Compound & System & Functional & Remark & Excess normal force per unit width per face along the 7.11 Å cell edge (positive in tension) [N/m] & Surface excess stress per side of the slab, at right angles to the 7.11 Å cell axis (negative if compressive) [N/m] & Magnitude of the excess stress σxy per face (x along the 7.11 Å cell edge) [N/m] \\
\hline
free-standing (111) slab of polar orthorhombic (Pca21) HfO₂ with 5 cation layers & polar axis: c, adsorbed NH₃: 1 per face, cell area: 45 Å² & r2SCAN+rVV10 & not checked against measurements; includes the effect of the field from its faces' net charge & 2.30 & 1.85 & 0.25 \\